Simulation summary

compound	symmetry	theory	lowest optical phonon at the zone centre (negative if imaginary) [cm⁻¹]
orthorhombic GeSiW	Cmmm	PET-OMAD-S (machine-learned potential)	136.3
tetragonal CZn₂	P4₂/mnm	PET-MAD-S 1.6 (machine-learned potential)	83.31
orthorhombic ordered In₀.₈Ga₀.₂P₀.₄As₀.₆	Imm2	PET-MAD-S 1.6 (machine-learned potential)	47.73
Ta2NbGe4Si2	C222	DFT-PBEsol	93.91